DFT results

Formula  Space group  Case  Method  Remark  Result
the gas-phase reaction Hf(MeCp)2Me(OMe) + NH3 → Hf(MeCp)2Me(NH2) + MeOH  -  -  CCSD(T)//PBE0-D3(BJ)  not checked against measurements  reaction enthalpy at 298 K 66.0 kJ mol⁻¹
first-order saddle point on the gas-phase reaction path from MoCl5 + Si(OOH)(OSiH3)3 to Mo(OOSi(OSiH3)3)Cl4 + HCl  -  doublet path; second reactant: a molecular model of a hydroperoxide; surface modeled: silica  ωB97X-D3(BJ)  another of the model's groups binds in the highest saddle, which may lie too low  imaginary-mode wavenumber (magnitude) 869 cm^-1; length of the extra molybdenum-oxygen bond connecting the two reaction partners 2.13 angstrom; Mayer bond order of the additional Mo–O bond between the two reactants 0.36; Hirshfeld fragment charge (first reactant) -0.07 e; spin density summed over the first reactant's atoms 0.98
clean silicon (100) surface with p(2×2) ordering of buckled dimers  -  reaction GeH4 → GeH3* + H*, 1.18 nm² cell  r2SCAN+rVV10  -  d(Ge–Si) of the new bond in the product 2.38 angstrom; d(H–Si) of the new bond in the product 1.49 angstrom
P-doped amorphous SiO2 (PSG) with eight Si atoms for every P atom (simulation cell Si32P4O74)  -  reaction Si-O + HF → Si-F + H-O of one molecule with one Si-O bond, at one 1.62 Å bond picked as typical, with the attacked Si bonded to 4 O, and the leaving O to 2 Si at an angle of 148° to the bond  transition-state theory on r2SCAN+rVV10  not checked against measurements; the glass is a bond-switching model; no tunnelling or back reaction  log10 of the attempt frequency in s⁻¹ at 25 °C, including the zero-point energy factor 13.4; log10 of the first-order rate constant in s⁻¹ at 400 °C for a molecule adjacent to the bond 2.3; log₁₀ k_eff (effective rate per bond in s⁻¹, equilibrium with 1 bar gas, 400 °C) -2.7; log10 of the attempt frequency in s⁻¹ at 400 °C, including the zero-point energy factor 12.8; log10 of the first-order rate constant in s⁻¹ at 900 °C for a molecule adjacent to the bond 6.6; log₁₀ k_eff (effective rate per bond in s⁻¹, equilibrium with 1 bar gas, 900 °C) 0.8
F on O's site in a stack of monoclinic HfO2(010) between W(110) electrodes with 5.6 more O per nm²  -  9.9 Å from the electrode's outer plane at interface 1, in the monoclinic HfO2, at a site bonded to 3 Hf, 9.4×10¹³ per cm²  DFT (r2SCAN)  one site in one model  equilibrium defect charge state at the electrode's Fermi level 1 e; electrons donated by the defect to the electrode (Bader) 0.39; Bader charge on F -0.81 e; shortest bond length of the F atom, to Hf 2.15 angstrom
isolated neutral Lu–Tl diatomic system  -  lowest electronic state found, the interaction energy over the bare nuclei's repulsion  scalar-relativistic r2SCAN  not checked against measurements; lacks spin-orbit coupling, which matters here  Coulomb screening factor for atoms 1.2 Å apart 0.00191; Coulomb screening factor for atoms 1.3 Å apart 0.00137; Coulomb screening factor for atoms 1.4 Å apart 0.000989; Coulomb screening factor for atoms 1.5 Å apart 0.000716; Coulomb screening factor for atoms 1.6 Å apart 0.000515; Coulomb screening factor for atoms 1.8 Å apart 0.000258
the gas-phase dissociative ionization e⁻ + ZrH3Cl → ZrH2Cl⁺ + H + 2 e⁻  -  -  r2SCAN-D4//ωB97X-D3(BJ)  not checked against measurements  0 K thermochemical threshold energy 10.46 eV
MoCl5···SiCl2 reactant complex on the gas-phase insertion pathway to Mo(SiCl3)Cl4  -  doublet  PBE0-D3(BJ)//ωB97X-D3(BJ)  not checked against measurements  enthalpy relative to the separated reactants at 298 K -56.0 kJ mol⁻¹
Ga vacancy with added 2 H near the interface of amorphous SiO2 on amorphous InGaZnO4 (model 2)  -  2.4 Å into the amorphous InGaZnO4 from interface 1  hybrid DFT (HSE06)  one site in one model  net magnetic moment (spin only) in charge state +3 2 Bohr magnetons; Hirshfeld spin population of the most spin-polarized atom, O, charge state +3 1.00 Bohr magnetons
α-cristobalite SiO2(101) with a single-silanol density of 4.9 nm⁻²  -  band of the antisymmetric C-H stretch of CH3 bonded to Si (2 modes per cell) at the reacting site after the step O-H* + SiMe2(NMe2)2 → O-SiMe(NMe2)2* + CH4, 1.6 nm² cell  r2SCAN+rVV10  not checked against measurements; the product may have lower forms  integrated IR absorption intensity per cell, polarised along the surface normal 5.7 km/mol
NbI(ads) + H(ads) → Nb(ads) + HI(ads) on Si-terminated NbSi2(10-12)  -  -  harmonic transition-state theory on r2SCAN+rVV10//rev-vdW-DF2  the same calculation in rev-vdW-DF2 missed its lab check on barriers  log₁₀(k_1/s⁻¹), forward step, per site with θ = 1 for each adsorbed reactant, T = 200 °C -15.4; log₁₀(k_1/s⁻¹), forward step, per site with θ = 1 for each adsorbed reactant, T = 300 °C -10.3; log₁₀(k_1/s⁻¹), forward step, per site with θ = 1 for each adsorbed reactant, T = 400 °C -6.8
surface reaction CH3NH2(a) → CH3NH(a) + H(a) on the Si termination of HfSi(210) (unit cell axes b < c < a)  -  -  r2SCAN+rVV10//rev-vdW-DF2  not checked against measurements  reaction energy with each species adsorbed separately 0.44 eV
elementary step Ru(CH2CHCHCH)* + * → Ru* + CH2CHCHCH* on Ru(10-15)  -  -  r2SCAN+rVV10//rev-vdW-DF2  this method puts whole depositions too far uphill  reaction energy with each species adsorbed separately 0.42 eV
bare Mo(110)  -  reaction SiH3(NiPr2) → SiH2(NiPr2)* + H* (SiH3(NiPr2) = (diisopropylamino)silane) at a full inhibitor layer of aniline (bound by aniline → C6H6N* + ½ H2; 2.6 per nm²), 1.54 nm² cell  r2SCAN+rVV10  not checked against measurements; a product has no bond to the surface, and might desorb; other bonds change too  final-state energy with products adsorbed, relative to reactants at infinite separation -1.12 eV
W (110), bare  -  reaction C2H5O* → C2H4O + H* at a full inhibitor layer of ethanol (bound by EtOH → C2H5O* + ½ H2; 6.7 per nm²), 1.48 nm² cell  transition-state theory on r2SCAN+rVV10  this method missed its lab check on layers' densities and losses; with estimated vibrations  log10 A_fwd (pre-exponential in s⁻¹, T = 250 °C) 12.9; log10 k_fwd (k_fwd in s⁻¹) at 250 °C 7.2
uncovered amorphous Al2O3 surface  -  reaction AlCl3* + CO(g) → AlCl3(CO)* at a top Al atom (originally bonded to 3 O), 1.11 nm² cell  ωB97M-V//r2SCAN+rVV10  not checked against measurements; a state may be metastable; one patch of a glass that a learned potential made  ΔE_rxn for the ligand-uptake step -0.04 eV
N on O's site in amorphous In2O3  -  at an O site originally bonded to In at 2.09 Å, In at 2.14 Å, In at 2.21 Å, In at 2.27 Å  DFT (r2SCAN)  a learned potential made the glass; not checked against measurements, and a related check on crystals missed; the RPA puts such levels lower in energy; one site in one model  (+/−) charge transition level below the CBM 0.18 eV
amorphous InGaZnO4  -  In atom (with a share of the trapped electrons; neighbours O at 2.19, 2.33, 2.37 and 2.40 Å; nearest metal Zn at 2.68 Å; 2.04 Å from the defect) at an O vacancy holding one H (charge -1; as H on metal; the missing O was bonded to 1 In, 1 Ga and 2 Zn; nearest metals Ga at 2.0 Å, In at 2.1 Å, Zn at 2.3 Å, Zn at 2.4 Å and In at 3.6 Å)  HSE06 on r2SCAN geometries  such values missed their lab check, which had only other elements; a learned potential made the glass; it may ionize in a larger cell; metals trap two of the electrons, and in HSE06 such forms are almost never as stable as charge +1  ¹¹⁵In quadrupolar coupling constant C_Q -330 MHz; electric field gradient asymmetry parameter 0.13
Si-Ge bond breaking by HF(aq) in SiGe modeled as a Si(GeH3)(OH)2-GeH3 cluster  -  3 further explicit waters, etchant at 1 mol/L, associative path  r2SCAN-D4/SMD//B3LYP-D4  this method missed its lab check  G_rel of the reactant complex (RC) at 25 °C, with the infinitely separated reactants set to zero 15.3 kJ mol⁻¹; ΔG‡(TS1) relative to separated reactants (Si–F formation + 2 H transfers, 25 °C) 45.7 kJ mol⁻¹; ΔG of the first intermediate (adduct) vs. separated reactants at 25 °C 40.5 kJ mol⁻¹; relative Gibbs energy ΔG of INT2 (bond cleaved, incoming group bound to the central atom, 25 °C, separated reactants as zero) 28.5 kJ mol⁻¹; Gibbs free energy change from the separated reactants to the product complex at 25 °C -94.3 kJ mol⁻¹
amorphous HfO2 with 6.7 OH per nm²  -  reaction O-H* + HfCp(NMe2)3 → O-Hf(C5H5)(NMe2)2* + HNMe2 (HfCp(NMe2)3 = (cyclopentadienyl)tris(dimethylamido)hafnium) at a full inhibitor layer of isopropanol (bound by iPrOH + OH* → C3H7O* + H2O; 5.0 per nm²), less one molecule per cell,, 1.19 nm² cell, gas at 10 Pa  transition-state theory on rev-vdW-DF2//r2SCAN+rVV10  not checked against measurements; from a constrained structure, not a true saddle; one patch of a glass that a learned potential made; with estimated vibrations  log10 of the rate constant from the adsorbed state in s⁻¹ at 250 °C -34.0
gaseous [(Cu(iPr-amd))2]⁺  -  doublet, cation of: (N,N'-diisopropylacetamidinato)copper dimer  ωB97X-D3(BJ)  -  R_Cu–Cu 2.326 angstrom; minimum internuclear distance r_min(Cu–N) 1.867 angstrom
Al(N(CH3)2)3* + TaF5* → Al(N(CH3)2)3F* + TaF4* on the Al-terminated Al3Ta(110) surface  -  -  r2SCAN+rVV10//rev-vdW-DF2  the same calculation in rev-vdW-DF2 missed its lab check; the barrier may be too low, as DFT didn't follow the whole path  energy barrier measured from the isolated adsorbed reactants 0.86 eV
LiTaO3  R3c  LiNbO3-type structure, in tension along [10-11], other stresses relaxed  DFT (PBEsol)  the same calculation in r2SCAN missed its lab check; the functionals may not fail in the same way; in r2SCAN an instability sets in before the peak  ideal strength in tension (first peak of the true stress vs. strain curve) 12.5 GPa
(0001) surface of β-Si3N4 with 6.0 OH nm⁻² and 6.0 NH nm⁻²  -  etch step (*N)2(*NH)SiF + HF(g) + H2O(g) → (*N)(*NH)SiF2 + *NH + H2O(g) (HF breaking the Si-N back bond (to *N), with H2O as the proton's relay), 1.50 nm² cell  transition-state theory on r2SCAN+rVV10  this method missed its lab check on barriers; the surface is metastable, as it has a lower form  log10 of the unimolecular rate constant in s⁻¹ at 25 °C, adsorbed state to transition state -8.3; log10 of the unimolecular rate constant in s⁻¹ at 250 °C, adsorbed state to transition state 0.1; log10 of the unimolecular rate constant in s⁻¹ at 600 °C, adsorbed state to transition state 4.4
reactant complex of the gas-phase insertion Ru(CH3)Cp(CO)2 + SiH2 → Ru(SiH2CH3)Cp(CO)2  -  singlet  ωB97M-V//ωB97X-D3(BJ)  not checked against measurements  enthalpy relative to the separated reactants at 298 K -58.8 kJ mol⁻¹
second intermediate in the aqueous cleavage of the Sn-O bond of Sn(CH3)(OH)2-OSn(OH)2CH3 (a cluster model of a tin-oxo resist) by H3PO4  -  3 further explicit waters, etchant at 1 mol/L, a path on which the metal first binds the new group; at this point: with the bond whole and a new group other than water on the metal  B3LYP-D4/C-PCM  -  Sn(central)–O(leaving) bond length 2.079 angstrom
gas-phase reaction LaCl3(NHMe2) → LaCl3 + HNMe2  -  -  r2SCAN-D4//PBE0-D3(BJ)  not checked against measurements  enthalpy of bond dissociation at 298 K 129.3 kJ mol⁻¹
gaseous CuCp(OH2)  -  name: aqua(cyclopentadienyl)copper  ωB97M-V//ωB97X-D3(BJ)  -  E(cation//rearranged cation) − E(cation//neutral) -0.15 eV; negative of the anion's reorganization energy from the neutral geometry (anion fragments into a loose complex) -0.06 eV
oxygen vacancy in amorphous indium–gallium oxide (In:Ga atomic ratio 3:1)  -  180-atom sample no. 7, Fermi level at the conduction band minimum, against ½O2  DD-PBE0  a learned potential made the glass; not checked against measurements  formation plus migration energy for long-range diffusion, from the lowest-energy site, charge state +2 3.43 eV
(110) face of germanium capped with hydrogen atoms  -  reaction BCl3(g) + H* → BCl2* + HCl(g) (exchange with a surface group; the two bonds swap partners) at a surface Ge atom, 1.36 nm² cell  transition-state theory on r2SCAN+rVV10  not checked against measurements  log10(rate/s⁻¹) per free site from the gas at 1 Torr, 300 °C -10.4; log10(rate/s⁻¹) per free site from the gas at 1 Torr, 400 °C -8.5; log10(rate/s⁻¹) per free site from the gas at 1 Torr, 500 °C -7.1; log10 of the rate coefficient in s⁻¹ for crossing the barrier out of the adsorbed state at 300 °C -2.0; log10 of the rate coefficient in s⁻¹ for crossing the barrier out of the adsorbed state at 400 °C 0.1; log10 of the rate coefficient in s⁻¹ for crossing the barrier out of the adsorbed state at 500 °C 1.7
single Zn adatom on suspended monolayer 1H (trigonal prismatic) MoS2 with one Mo site occupied by Nb  -  -  rev-vdW-DF2 on r2SCAN+rVV10 geometries  the same calculation in r2SCAN+rVV10 missed its lab check  maximum binding energy over all sites, relative to the free atom (positive = bound) 0.52 eV; energy at the top of the pass-through barrier, relative to the atom far from the sheet 4.73 eV; most favourable site energy, adatom on the perfect sheet taken as zero -0.36 eV; energy relative to an adatom on the pristine sheet at the transition state for passing through 4.89 eV
clean (001) surface of C54-TiSi2  -  reaction MoCl5 → MoCl4* + Cl* at a full inhibitor layer of acetic acid (bound by AcOH → C2H3O2* + H*; 3.2 per nm²), less one molecule per cell,, 1.57 nm² cell  r2SCAN+rVV10  not checked against measurements; the slab has a lower form  transition-state energy referenced to the reactants at infinite separation -4.48 eV; change in transition-state energy due to the inhibitor (inhibited − uninhibited, most favorable site on each) 2.77 eV; final-state energy with products adsorbed, relative to reactants at infinite separation -5.01 eV